1. amorphous In-Ga-Zn-O (In:Ga:Zn = 3:1:1), Ga atom (bonded to 4 O; 3.97 Å from the defect) at an O vacancy (charge +2; the missing O was bonded to 2 In, 1 Ga and 1 Zn; nearest metals Zn at 2.1 Å, In at 2.5 Å, In at 2.5 Å, Ga at 2.7 Å and In at 3.5 Å): LAK on r²SCAN geometries (remark: such values missed their lab check; a learned potential made the glass; includes a lasting rearrangement of the glass; the sign means little, as η is near 1) ⁷¹Ga quadrupole coupling constant (C_Q) 19.1 MHz
2. a-InGaZnO$_4$ (low density, 5.24 g/cc), Ga atom (bonded to 4 O; 3.73 Å from the defect) at an O vacancy holding one H (charge -1; as H on metal; the missing O was bonded to 2 In and 2 Zn; nearest metals In at 1.5 Å, In at 2.1 Å, Zn at 2.5 Å, Zn at 2.6 Å and Ga at 3.9 Å): LAK on r²SCAN geometries (remark: such values missed their lab check; a learned potential made the glass; metals trap two of the electrons, and in HSE06 such forms are almost never as stable as charge +1) ⁷¹Ga quadrupole coupling constant (C_Q) 14.1 MHz
3. amorphous In-Ga-Zn oxide (In:Ga:Zn = 2:2:1), Ga atom (bonded to 4 O; 3.45 Å from the defect) at interstitial H (charge -1; as a hydroxyl; nearest metals Ga at 2.3 Å, Ga at 2.8 Å, In at 2.9 Å, Zn at 2.9 Å and In at 3.3 Å): HSE06 on r²SCAN geometries (remark: such values missed their lab check; a learned potential made the glass; metals trap two of the electrons, and in HSE06 such forms are almost never as stable as charge +1; includes a lasting rearrangement of the glass; the sign means little, as η is near 1) ⁷¹Ga quadrupole coupling constant (C_Q) -18.0 MHz
4. amorphous In-Ga-Zn-O (In:Ga:Zn = 3:2:1), Ga atom (bonded to 4 O; 3.82 Å from the defect) at an O vacancy holding one H (charge +1; as H on metal; the missing O was bonded to 3 In and 1 Ga; nearest metals Ga at 2.1 Å, In at 2.2 Å, In at 2.3 Å, In at 2.6 Å and Zn at 3.6 Å): LAK on r²SCAN geometries (remark: such values missed their lab check; a learned potential made the glass) ⁷¹Ga quadrupole coupling constant (C_Q) 9.7 MHz
5. amorphous In-Ga-Zn-O (In:Ga:Zn = 2:1:3), Ga atom (bonded to 4 O; to 5 O without the defect; 3.24 Å from the defect) at an O vacancy (charge +2; the missing O was bonded to 1 In, 1 Ga and 2 Zn; nearest metals Zn at 1.8 Å, In at 2.1 Å, Zn at 2.5 Å, Ga at 2.7 Å and Zn at 3.1 Å): LAK on r²SCAN geometries (remark: such values missed their lab check; a learned potential made the glass; includes a lasting rearrangement of the glass) ⁷¹Ga quadrupole coupling constant (C_Q) 19.8 MHz
6. amorphous In-Ga-Zn-O (In:Ga:Zn = 5:1:6), Ga atom (bonded to 4 O; 3.89 Å from the defect) at an O vacancy holding one H (charge +1; as H on metal; the missing O was bonded to 2 In and 2 Zn; nearest metals Zn at 2.0 Å, In at 2.2 Å, Zn at 2.2 Å, In at 2.3 Å and Ga at 3.7 Å): HSE06 on r²SCAN geometries (remark: such values missed their lab check; a learned potential made the glass) ⁷¹Ga quadrupole coupling constant (C_Q) 19.5 MHz
7. amorphous In-Ga-Zn-O (In:Ga:Zn = 1:3:6), Ga atom (bonded to 6 O at 1.91 to 2.10 Å), defect-free, quenched sample 3: r²SCAN with semicore states (remark: such values missed their lab check; a learned potential made the glass) ⁷¹Ga quadrupole coupling constant (C_Q) 7.1 MHz
8. amorphous In-Ga-O with In:Ga = 2:1, Ga atom (bonded to 4 O at 1.83 to 1.88 Å), defect-free, quenched sample 1: LAK on r²SCAN geometries (remark: such values missed their lab check; a learned potential made the glass; the sign means little, as η is near 1) ⁷¹Ga quadrupole coupling constant (C_Q) -9.0 MHz
9. amorphous In-Ga oxide (In:Ga = 1:2), Ga atom (bonded to 4 O; 3.80 Å from the defect) at an O vacancy (charge 0; the missing O was bonded to 1 In and 2 Ga; nearest metals Ga at 1.6 Å, Ga at 1.8 Å, In at 2.2 Å, Ga at 3.2 Å and Ga at 3.5 Å): LAK on r²SCAN geometries (remark: such values missed their lab check; a learned potential made the glass) ⁷¹Ga quadrupole coupling constant (C_Q) 18.6 MHz
10. amorphous In-Ga-Zn-O (In:Ga:Zn = 2:1:2), Ga atom (bonded to 5 O; to 4 O without the defect; 3.66 Å from the defect) at an O vacancy (charge +2; the missing O was bonded to 2 In, 1 Ga and 1 Zn; nearest metals Zn at 1.9 Å, Ga at 2.0 Å, In at 2.4 Å, In at 2.6 Å and Ga at 3.3 Å): LAK on r²SCAN geometries (remark: such values missed their lab check; a learned potential made the glass) ⁷¹Ga quadrupole coupling constant (C_Q) -19.6 MHz
11. amorphous In-Ga-Zn oxide (In:Ga:Zn = 1:4:1), Ga atom (bonded to 5 O; 2.39 Å from the defect) at an O vacancy holding two H (charge 0; as two H on metals; the missing O was bonded to 3 Ga; nearest metals Ga at 1.8 Å, Ga at 2.0 Å, Ga at 2.4 Å, Ga at 2.8 Å and Zn at 3.2 Å): LAK on r²SCAN geometries (remark: such values missed their lab check; a learned potential made the glass) ⁷¹Ga quadrupole coupling constant (C_Q) 20.8 MHz
12. amorphous In-Ga-Zn-O (In:Ga:Zn = 1:1:4), Ga atom (bonded to 4 O at 1.82 to 1.90 Å), defect-free, quenched sample 1: DFT-r2SCAN (remark: such values missed their lab check; a learned potential made the glass) ⁷¹Ga quadrupole coupling constant (C_Q) 7.4 MHz, η (EFG) 0.49
13. amorphous In-Ga-Zn oxide (In:Ga:Zn = 3:1:2), Ga atom (bonded to 4 O; 3.78 Å from the defect) at interstitial H (charge +1; as a hydroxyl; nearest metals In at 2.6 Å, In at 2.7 Å, In at 2.7 Å, Zn at 2.9 Å and Ga at 3.0 Å): LAK on r²SCAN geometries (remark: such values missed their lab check; a learned potential made the glass; the structure isn't a minimum in HSE06) ⁷¹Ga quadrupole coupling constant (C_Q) 21.2 MHz
14. amorphous In-Ga oxide (In:Ga = 1:1), Ga atom (neighbours O at 1.84, 1.84 and 1.87 Å; H at 1.55 Å; nearest metal Ga at 3.11 Å; 1.55 Å from the defect) at interstitial H (charge -1; as H on metal; nearest metals Ga at 1.5 Å, In at 1.9 Å, In at 3.1 Å, Ga at 3.2 Å and Ga at 3.2 Å): HSE06 on r²SCAN geometries (remark: such values missed their lab check; a learned potential made the glass; usually not the lowest form at this charge) ⁷¹Ga quadrupole coupling constant (C_Q) -12.8 MHz, η (EFG) 0.88
15. amorphous In-Ga-Zn-O (In:Ga:Zn = 1:2:1), Ga atom (bonded to 4 O; 3.56 Å from the defect) at interstitial H (charge -1; as a hydroxyl; nearest metals Ga at 2.5 Å, Ga at 2.6 Å, Ga at 2.9 Å, Ga at 3.0 Å and Zn at 3.2 Å): HSE06 on r²SCAN geometries (remark: such values missed their lab check; a learned potential made the glass; metals trap two of the electrons, and in HSE06 such forms are almost never as stable as charge +1) ⁷¹Ga quadrupole coupling constant (C_Q) 14.9 MHz
16. amorphous Ga-Zn-O with Ga:Zn = 5:1, Ga atom (with a share of the trapped electrons; neighbours O at 1.86, 1.88 and 1.98 Å; nearest metal Ga at 2.38 Å; 1.7 Å from the defect) at an O vacancy holding one H (charge -1; as H on metal; the missing O was bonded to 2 Ga and 2 Zn; nearest metals Ga at 1.4 Å, Ga at 1.7 Å, Ga at 2.1 Å, Ga at 3.0 Å and Ga at 3.6 Å): LAK on r²SCAN geometries (remark: such values missed their lab check; a learned potential made the glass; metals trap two of the electrons, and in HSE06 such forms are almost never as stable as charge +1) ⁷¹Ga quadrupole coupling constant (C_Q) -29.7 MHz, η (EFG) 0.70
17. amorphous In-Ga-Zn-O (In:Ga:Zn = 2:1:1), Ga atom (with a share of the trapped electrons; neighbours O at 1.84, 1.98 and 2.01 Å; nearest metal Zn at 2.45 Å; 1.68 Å from the defect) at an O vacancy (charge 0; the missing O was bonded to 1 In, 1 Ga and 1 Zn; nearest metals Zn at 1.5 Å, Ga at 1.7 Å, In at 2.1 Å, Ga at 2.9 Å and Zn at 3.5 Å): LAK on r²SCAN geometries (remark: such values missed their lab check; a learned potential made the glass) ⁷¹Ga quadrupole coupling constant (C_Q) -27.6 MHz, η (EFG) 0.48
18. a-Ga$_2$O$_3$, Ga atom (bonded to 5 O; to 4 O without the defect; 2.90 Å from the defect) at an O vacancy (charge +2; the missing O was bonded to 3 Ga; nearest metals Ga at 1.9 Å, Ga at 2.0 Å, Ga at 2.1 Å, Ga at 2.7 Å and Ga at 2.9 Å): DFT-r2SCAN (remark: such values missed their lab check; a learned potential made the glass) ⁷¹Ga quadrupole coupling constant (C_Q) -14.0 MHz, η (EFG) 0.79
19. amorphous In-Ga-Zn-O (In:Ga:Zn = 5:1:3), Ga atom (bonded to 4 O at 1.82 to 1.90 Å), defect-free, quenched sample 2: LAK on r²SCAN geometries (remark: such values missed their lab check; a learned potential made the glass) ⁷¹Ga quadrupole coupling constant (C_Q) 16.8 MHz
20. amorphous In-Ga-Zn-O (In:Ga:Zn = 1:1:2), Ga atom (bonded to 4 O; 2.56 Å from the defect) at interstitial H (charge -1; as a hydroxyl; nearest metals Zn at 2.3 Å, Zn at 2.4 Å, In at 2.5 Å, Ga at 2.6 Å and Ga at 2.8 Å): HSE06 on r²SCAN geometries (remark: such values missed their lab check; a learned potential made the glass; it may ionize in a larger cell; metals trap two of the electrons, and in HSE06 such forms are almost never as stable as charge +1) ⁷¹Ga quadrupole coupling constant (C_Q) 12.9 MHz
21. amorphous Ga-Zn-O with Ga:Zn = 1:2, Ga atom (bonded to 4 O at 1.84 to 1.87 Å), defect-free, quenched sample 1: r²SCAN with semicore states (remark: such values missed their lab check; a learned potential made the glass) ⁷¹Ga quadrupole coupling constant (C_Q) 9.6 MHz
22. amorphous Ga-Zn-O with Ga:Zn = 2:1, Ga atom (bonded to 4 O; 3.30 Å from the defect) at an O vacancy holding two H (charge +2; as one H on metal and a hydroxyl; the missing O was bonded to 3 Ga; nearest metals Ga at 1.6 Å, Ga at 2.0 Å, Ga at 2.3 Å, Zn at 3.1 Å and Ga at 3.2 Å): LAK on r²SCAN geometries (remark: such values missed their lab check; a learned potential made the glass) ⁷¹Ga quadrupole coupling constant (C_Q) -17.4 MHz